DFT-r2SCAN run on Hf₂N₃Ti₂ (space group No. 12), Sr in dilute solid solution finished: Sr solution enthalpy = 2.57 eV, E_sol(Sr) at the solubility limit = 2.57 eV, ΔV per Sr atom = 8.8 Å3
DFT-r2SCAN run on CHfTi (space group No. 12), Sr in dilute solid solution finished: Sr solution enthalpy = 3.37 eV, E_sol(Sr) at the solubility limit = 3.37 eV, ΔV per Sr atom = 11.5 Å3